Computed values

Cs2NaAuF6 (space group I4/mmm); r²SCAN+rVV10; cell volume per atom 18 Å³/atom
Co3In2Sn (space group P6/mmm); DFT-r2SCAN; cell volume per atom 18 Å³/atom